| Compound | Symmetry | System | Theory | Remark | Result |
|---|---|---|---|---|---|
| isolated Cs⁰–Cs⁰ atom pair | - | lowest-energy electronic solution found, vs. two non-interacting atoms | scalar-relativistic r2SCAN | not checked against measurements | interaction energy at a separation of 3.75 Å 0.031 eV; interaction energy at a separation of 4 Å -0.110 eV |
| TiSi2 | Fddd | Zn on Si's site, rich limits set by the pure elements or spontaneous vacancies, ignoring other compounds | optB86b-vdW on r2SCAN geometries | not checked against measurements | solution energy of Zn under Ti-rich conditions, relative to bulk Zn 0.25 eV; solution energy of Zn under Si-rich conditions, relative to bulk Zn 1.08 eV |
| monoclinic HfO2 | P21/c, #14 | complex of N in an interstitial position and F replacing O, lowest-energy configuration for each charge state | DD-r2SCAN | the pair may not be bound; the supercell may bias an open shell's anisotropy; not checked against measurements | lowest of the three principal elastic dipole components, charge +3, Fermi level pinned to the VBM (positive = lattice dilation) 0.9 eV; intermediate principal value of the elastic dipole tensor (positive = expansive) for charge state +3, Fermi level at the VBM 10.7 eV; P_max(q = +3, E_F = E_VBM), largest eigenvalue of the elastic dipole tensor (positive = expansion) 15.1 eV |
| Al(N(CH3)3) adsorbed on Rh(111) | - | - | RPBE//rev-vdW-DF2 | the same calculation in rev-vdW-DF2 missed its lab check | formation energy relative to Al(s), CH4(g), NH3(g) and H2(g) 1.41 eV |
| hexagonal Si2V | P6222, #180 | P in an interstitial position | RPBE + defect scattering theory | not checked against measurements; only the initial slope, as a whole at.% may add far less | orientationally averaged specific residual resistivity (dilute limit) 70.6 μΩ cm per at.% |
| InGaZnO4 (amorphous, quench rate = 3 K/ps) | - | Zn atom (neighbours O at 1.89, 1.93, 2.09 and 2.23 Å; nearest metal Zn at 2.91 Å; 2.14 Å from the defect) at an O vacancy (charge +2; the missing O was bonded to 1 In, 1 Ga and 2 Zn; nearest metals Zn at 2.1 Å, Zn at 2.2 Å, Ga at 2.2 Å, In at 2.3 Å and Ga at 2.9 Å) | r2SCAN | such values missed their lab check; a learned potential made the glass | ⁶⁷Zn quadrupolar coupling constant C_Q -30.1 MHz; EFG asymmetry parameter η 0.60 |
| adsorbate-free TiN(100) versus a-Si3N4 with coverages of 4.3 NH2 nm⁻² and 4.3 NH nm⁻² | - | initial uptake of bis(ethylcyclopentadienyl)ruthenium after the inhibitor 3-hexyne (100 Pa; a layer with a one-molecule gap in each cell wherever it stays), precursor partial pressure 10 Pa | transition-state theory on rev-vdW-DF2//r2SCAN+rVV10 (no better than guessing on published processes) | this method missed its lab check on sticking probabilities; first steps on ideal surfaces, not a film's selectivity; one patch of a glass that a learned potential made; the limits are for a further step that takes 1 s or no time; the slab has a lower form; this approach missed its lab check on selectivity; uptake on Si3N4 is rough; uptake on TiN(100) is rough | lower bound of log10 of the TiN(100)-to-Si3N4 uptake-rate ratio at 150 °C 14.8; lower bound of log10 of the TiN(100)-to-Si3N4 uptake-rate ratio at 250 °C 12.1; log10 of the TiN(100)/Si3N4 uptake rate ratio, upper limit, at 150 °C 18.7; log10 of the TiN(100)/Si3N4 uptake rate ratio, upper limit, at 250 °C 15.2 |
| hexagonal NRe3 | P-6m2, #187 | - | r2SCAN+SOC + Boltzmann transport | the same calculation in r2SCAN missed its lab check | electrical resistivity due to phonon scattering at 295 K, current along a 17.7 uOhm cm; c-axis phonon-limited resistivity at 295 K 11.8 uOhm cm; direction-averaged phonon-limited resistivity at 295 K 15.2 uOhm cm |
| gaseous [Zr(OEt)4]2 | - | - | PBE0-D3(BJ) | - | shortest Zr–O bond distance between the central atom and a ligand 1.925 Å; upper end of the range of central Zr to ligand O distances 2.215 Å; intrinsic atomic orbital partial charge on the central zirconium 1.60 e; q(Zr) of the central atom from Bader analysis 2.68 e; d(M···M), M = central atom 3.547 Å |
| orthorhombic Al2Ti | Cmmm, #65 | 0.2 at.% off stoichiometry on the Al-rich side, lattice constants a < b | r2SCAN + transition-state theory with r2SCAN vibrations | this method missed its lab check on diffusion in compounds; uses lower magnetic states in which it wasn't relaxed; a lower path may exist | -d ln D/d(1/k_BT) at 300 °C, D being the net-transport (not tracer) diffusivity of Ti along b 3.08 eV; base-10 logarithm of the net-transport diffusion coefficient of titanium along [010], as distinct from its tracer value, in cm²/s at 100 °C -44.0; base-10 logarithm of the net-transport diffusion coefficient of titanium along [010], as distinct from its tracer value, in cm²/s at 300 °C -29.5; base-10 logarithm of the net-transport diffusion coefficient of titanium along [010], as distinct from its tracer value, in cm²/s at 400 °C -25.5; D_0 of Ti for net transport (not tracer), ∥ b 0.004 cm²/s; ΔV* for Ti diffusion ∥ b (net transport, not tracer) 0.88 atomic volumes |
| CF2C(O)O* → CFC(O)O* + F* on Ru(0001) | - | - | rev-vdW-DF2 | - | stretched C-F bond length in the TS geometry (bond breaking) 1.92 Å; ν_imag of the transition state (magnitude, slab frozen) 291 cm-1; net atomic Bader charges summed over the adsorbate in the transition state -1.21 e; ZPE correction to the forward barrier -0.05 eV |
| K_i in a-SiN:H ([H] = 20 at.%) | - | charge state +1, averaged over the lowest-energy site in each cell | r2SCAN | this method missed its lab check; the glass is a bond-switching model; the guest binds to a flaw of the glass in some cells | NN distance around K 2.56 Å |
| F⁻-induced Ge–Si bond scission in the SiGe model cluster GeH(SiH3)F-SiH3 in water | - | associative pathway, 3 additional explicit waters, etchant concentration 1 mol/L | LC-ωPBE-D3(BJ)/SMD//B3LYP-D4 | this method missed its lab check; ωB97M-V's barriers for Ge and SiGe are far above those from measured etch rates | largest free energy barrier at 25 °C measured from the reactants or any preceding minimum 162.4 kJ/mol; log10 of the pseudo-first-order Eyring rate constant per bond in s⁻¹ at 25 °C and 1 mol/L etchant -15.7 |
| H interstitial in amorphous Ga-Zn-O (Ga:Zn = 5:1) | - | 174-atom model no. 2 | HISS + transition-state theory with r2SCAN prefactors | a learned potential made the glass; the activation energy is too high, to judge by measurements | base-10 logarithm of the defect diffusivity in cm²/s at 100 °C in the +1 charge state -15.3; base-10 logarithm of the defect diffusivity in cm²/s at 200 °C in the +1 charge state -12.5; base-10 logarithm of the defect diffusivity in cm²/s at 300 °C in the +1 charge state -10.7; base-10 logarithm of the defect diffusivity in cm²/s at 400 °C in the +1 charge state -9.5 |
| gas-phase reaction WCl5I → WCl5 + I | - | - | a collision-limit estimate on r2SCAN-D4//PBE0-D3(BJ) | not checked against measurements; spin-orbit coupling is treated only roughly | maximum possible log10 k∞ at 200 °C, k∞ in s⁻¹ 6.4; maximum possible log10 k∞ at 300 °C, k∞ in s⁻¹ 8.2; maximum possible log10 k∞ at 400 °C, k∞ in s⁻¹ 9.4 |
| Si-Si bond-breaking attack of HF2⁻(aq) on the Si(OH)3-SiH3 cluster model of silicon | - | associative pathway, 2 additional explicit waters, etchant concentration 1 mol/L | r2SCAN-D4/SMD//B3LYP-D4 | this method missed its lab check | largest free energy barrier at 25 °C measured from the reactants or any preceding minimum 52.3 kJ/mol; log10 of the pseudo-first-order Eyring rate constant per bond in s⁻¹ at 25 °C and 1 mol/L etchant 3.6 |
| isolated neutral Ca–Ga diatomic system | - | lowest electronic state obtained, classical binary collision, repulsive part of the potential only, gallium on calcium at rest, incident energy in the lab frame | scalar-relativistic r2SCAN | not checked against measurements | elastic stopping cross section at 274 eV 467 eV Å²; elastic stopping cross section at 822 eV 804 eV Å²; elastic stopping cross section at 2740 eV 1350 eV Å²; elastic stopping cross section at 8219 eV 2030 eV Å² |
| the gas-phase ion-pair formation e⁻ + ScCl2(OiPr) → ScCl(OiPr)⁺ + Cl⁻ + e⁻ | - | - | r2SCAN-D4//ωB97X-D3(BJ) | not checked against measurements | thermochemical reaction threshold ΔE(0 K) 7.82 eV |
| O vacancy with added 2 H near the interface of Si4O5N2 on Si(001) | - | z = 0.3 Å into amorphous Si4O5N2, with z = 0 at interface 1 | HSE06 | one site in one model; shallow levels aren't counted | stable charge state throughout the Si band gap 0.00 e |
| hcp Ru(0001) / ~7 Å melt-quenched RuO2 / hcp Ru(0001) junction | - | 3 small samples computed, value for the lowest in energy, bottom layer written first and top layer last, close-packed atomic rows parallel | PBEsol | the same calculation in r2SCAN missed its lab check; a learned potential made the glass; the film has reacted with the leads | rigid W_sep at the weakest rigid cut 2.61 J/m^2; work of separation after relaxation at the weakest rigid cleavage plane 1.86 J/m^2; unrelaxed work of separation of the lower Ru/RuO2 interface 5.38 J/m^2; W_sep (rigid), RuO2 to upper Ru 5.45 J/m^2 |
| a-In–Ga–Zn–O with cation ratio In:Ga:Zn = 2:1:3 | - | Zn atom (neighbours O at 1.92 and 1.92 Å; H at 1.55 Å; nearest metal Zn at 2.90 Å; 1.55 Å from the defect) at an O vacancy holding two H (charge 0; as two H on metals; the missing O was bonded to 1 In and 2 Zn; nearest metals Zn at 2.2 Å, In at 2.2 Å, Zn at 2.4 Å, In at 2.9 Å and Zn at 3.2 Å) | r2SCAN ΔSCF | not checked against measurements; a learned potential made the glass | Zn 2p BE shift vs. mean Zn BE of the defect-free film 1.02 eV |
| amorphous In-Ga-Zn oxide (In:Ga:Zn = 3:1:1) | - | O atom (bonded to 3 In and 1 Zn; 3.09 Å from the defect) at an O vacancy holding one H (charge -1; as H on metal; the missing O was bonded to 2 In and 1 Zn; nearest metals Ga at 1.1 Å, Zn at 1.8 Å, Zn at 2.0 Å, In at 3.3 Å and Zn at 3.4 Å) | LAK on r2SCAN geometries | such values missed their lab check; a learned potential made the glass; it may ionize in a larger cell; metals trap two of the electrons, and in HSE06 such forms are almost never as stable as charge +1 | ¹⁷O C_Q 3.05 MHz |
| Sr-substituted polar orthorhombic ZrO2 with Sr on 3.12% of cation sites and 1.56% of the O sites vacant to compensate it | - | (111) layer under equibiaxial strain of +1%, one Zr31SrO63 special quasi-random cell, domain-wall-free switching with interchange of spacer and polar sublayers | r2SCAN+rVV10 | - | transition-state volume per cation 34.43 Å^3; calculated E_g (at the transition state) 4.17 eV |
| L21 AlCu2Zr | - | - | PBEsol + Boltzmann transport | the same calculation in r2SCAN missed its lab check | electron mean free path λ at 295 K, from the ρλ product and the phonon-limited resistivity 6.95 nm; λ_e (current-weighted, T = 295 K) 7.08 nm |
| cubic C | Fd-3m, #227 | tensile axis ∥ [111], all other σ_ij = 0 | r2SCAN | - | volume change at 13.8% tensile strain 12.6 %; volume change at 15% tensile strain 13.4 % |
| a-In–Ga–Zn–O with cation ratio In:Ga:Zn = 1:3:6 | - | Zn atom (bonded to 3 O and 1 H; to 4 O without the defect; 1.78 Å from the defect) at an O vacancy holding one H (charge +1; as H on metal; the missing O was bonded to 1 In, 1 Ga and 2 Zn; nearest metals Ga at 1.9 Å, Zn at 2.0 Å, Zn at 2.4 Å, In at 2.8 Å and Zn at 3.6 Å) | r2SCAN | such values missed their lab check; a learned potential made the glass | ⁶⁷Zn quadrupolar coupling constant C_Q -24.1 MHz; EFG asymmetry parameter η 0.45 |
| NO(ads) on Mo(321) | - | in-plane cell area 1.11 nm² | optB88-vdW//rev-vdW-DF2 | the surface itself rearranges | ΔE_ads per adsorbate (mean, 11.7 nm^-2, negative = exothermic) -3.26 eV |
| V_O + 2 H near the a-HfO2/a-In3GaZn2O8 interface | - | z = 0.1 Å into amorphous HfO2, with z = 0 at interface 1 | HSE06 | one site in one model; the passivant doesn't stay bonded at the defect | net magnetic moment (spin only) in charge state +4 0.00 Bohr magnetons |
| MgO | - | Os replacing Mg, lowest-energy configuration for each charge state | DD-r2SCAN | the supercell may bias an open shell's anisotropy; not checked against measurements | min. slope of formation energy vs. (001) biaxial tensile strain across orientational variants of the defect, q = +2, E_F = VBM -93 meV/%; largest (most positive) strain derivative of the formation energy among defect orientations, (001) biaxial tension, charge state +2, Fermi level at the valence band maximum -75 meV/%; minimum ∂E_form/∂ε over orientations, uniaxial tension along [110] with lateral relaxation, charge state +2, Fermi level at E_v -44 meV/%; formation energy change per unit tensile strain under [110] uniaxial stress, highest value over orientations, q = +2, E_F at the valence band maximum -35 meV/% |
| isolated Sn atom on defective free-standing ML 1H-MoS2 (one V_S, upper S sublayer) | - | adsorbed from above | r2SCAN+rVV10 | this method missed its lab check | height above the mid-plane of the sheet 2.35 Å |
| otherwise H-terminated Si(001)-(2×1) | - | reaction H* + Cl* → HCl(g) (recombinative desorption) at neighbouring atoms of two dimers in one row (Si-H and Ge-Cl), A = 2.36 nm² per surface cell | r2SCAN+rVV10 | not checked against measurements | net reaction energy to the desorbed, separated products 2.68 eV; ΔE_rxn (adsorbed products, before desorption) 2.66 eV; E_des of the gaseous product 0.02 eV |
| IrCl3⁻ formation from gaseous IrCl3(NH2) by electron-induced dipolar dissociation with loss of NH2⁺ | - | - | r2SCAN-D4//ωB97X-D3(BJ) | not checked against measurements; a ground state's spin is unsure | thermochemical reaction threshold ΔE(0 K) 10.66 eV |